Simulation summary

Ba₃In₂As₄ (#58) by r2SCAN+rVV10 => E(VB) − E(VB−1) 0.13 eV
CaSnF₄ (#123) by r²SCAN => E(VB) − E(VB−1) 2.88 eV
CaSnP₄O₁₂ (#15) by r²SCAN => E(VB) − E(VB−1) 0.14 eV
NaInThBr₆ (#163) by r2SCAN+rVV10 => E(VB) − E(VB−1) 0.45 eV
Tm2Te4O11 (C2/c) by r²SCAN => E(VB) − E(VB−1) 0.11 eV
Rb₄LaNd₃Se₈ (#166) by r2SCAN+rVV10 => E(VB) − E(VB−1) 0.00 eV
Na₃SnSi₃O₉F (#12) by r²SCAN => E(VB) − E(VB−1) 0.08 eV
C13H11F6N4P (P21/m) by r2SCAN+rVV10 => E(VB) − E(VB−1) 0.00 eV